DFT results

Calculations on substitutional F in diamond (C) (charge 0, spin 3/2, about C3v symmetry, nucleus: C with 3 C at 1.47 to 1.48 Å, with the most spin, mean of 3 alike) with DD-PBE0 on HSE06 geometries (remark: a state with opposed spins is lower; not HSE06's ground state) yield an isotropic ¹³C hyperfine coupling a of 50.3 MHz, an axial ¹³C hyperfine coupling b (A∥ = a + 2b) of 27.6 MHz and a net spin on the atom (in its Voronoi cell) of 0.692 electrons. With HSE06, we obtain for the N_O defect in a-In-Ga-Zn-O with a cation ratio of In:Ga:Zn = 2:1:1 (O site with d(O–Ga) = 1.84 Å, d(O–Zn) = 1.86 Å, d(O–In) = 2.14 Å in the defect-free cell) (remark: a learned potential made the glass; not checked against measurements, and a related check on crystals missed; a single hole may be bound too weakly; one site in one model; includes a lasting rearrangement of the glass) a transition level below conduction band (+1/0) of 0.11 eV and a transition level above valence band (+1/0) of 2.28 eV. Calculations on isobutane adsorbed on α-cristobalite SiO2(101) with 4.9 single silanols per nm² (coverage 0.61 per nm², intact) with ωB97M-V//r2SCAN+rVV10 (remark: the same calculation in r2SCAN+rVV10 missed its lab check) yield an adsorption energy (negative if bound) of -0.39 eV. Calculations on monolayer MoS2, after replacing 2.9 S per nm² by O (1.40 nm² cell) with r2SCAN+rVV10 yield a shift of the vacuum level from the unmodified surface (against the potential deep in the slab) of 0.29 eV. With r2SCAN on HSE06 geometries, we obtain for the N interstitial in 4H-CSi (4H polytype, charge 0, spin 1/2, about Cs symmetry, nucleus: C with 4 Si at 1.84 to 1.89 Å, 3.83 Å from the atom with the most spin) a net spin on the atom (in its Voronoi cell) of 0.016 electrons. With r2SCAN+rVV10//rev-vdW-DF2, we obtain for O adatom on W(110) (remark: the same calculation in rev-vdW-DF2 missed its lab check) a formation energy (against H2O(g) and H2(g)) of -2.01 eV. With r2SCAN + Boltzmann transport with a constant mean free path, we obtain for Ge₄Hf₃Ni₄ (Immm, No. 71) (crystal structure from r²SCAN, cell edges a, b, c in order of increasing length) (remark: this method missed its lab check; so anisotropic that a polycrystal's value can lie far from the mean) an apparent carrier density from the size of the mean Hall coefficient at 295 K of 0.756 ×10²² cm⁻³ and a Hall mobility at 295 K per nm of mean free path of 2.20 cm²/(V s). Calculations on the gas-phase dissociative electron attachment e⁻ + ReO2F2 → ReOF2 + O⁻ with ωB97M-V//ωB97X-D3(BJ) (remark: not checked against measurements) yield a thermochemical threshold energy at 0 K of 3.98 eV. Calculations on Hg replacing Ga in wurtzite GaN (P6₃mc, No. 186) (q = -1, defect density 1×10²⁰ cm⁻³, without phonon-carrier scattering, orientational average) with PBEsol (partly with r2SCAN force constants) + T-matrix and Boltzmann transport (remark: the same calculation in r2SCAN missed its lab check on dopants that give free carriers; the defect's scattering is probably a little low; from a small supercell, whose images affect the defect strongly) yield a lattice thermal conductivity at 200 K of 117 W/(m K), a lattice thermal conductivity at 400 K of 72.8 W/(m K) and a lattice thermal conductivity at 600 K of 54.0 W/(m K). With transition-state theory on optB88-vdW//r2SCAN+rVV10, we obtain for the reaction O-H* + MoO2Cl2 → O-MoO2Cl* + HCl at a full inhibitor layer of CF3C2H4SH (bound by CF3C2H4SH + OH* → C3H4SF3* + H2O; 2.7 per nm²), less one molecule per cell, on a-Al₂O₃ slab with 7.2 surface OH per nm² (A = 1.11 nm², P = 10 Pa) (remark: not checked against measurements; from a constrained structure, not a true saddle; one patch of a glass that a learned potential made; the slab has a lower form; with estimated vibrations) a log10 of the rate constant of the reaction from the adsorbed state in s⁻¹ (400 °C) of 3.8. With r2SCAN+rVV10, we obtain for wurtzite Al0.75Sc0.25N with Zn on 4.17% of the cation sites and Hf on 4.17% of the cation sites (stress-free, one quasi-random Al32Sc12Hf2Zn2N48 cell) an effective coordination number of Zn of 3.9, a mean bond length of Zn of 2.044 Å, an effective coordination number of N of 3.8 and a mean bond length of N of 1.942 Å. Calculations on antipolar Pbca ZrO₂ with cation-site fractions of 12.5% V and 3.12% compensating vacancies (stress-free, Zr₂₇V₄O₆₄ SQS supercell, one configuration) with LDA (remark: not checked against measurements) yield an energy relative to the polar Pca21 phase of 26.8 meV per formula unit.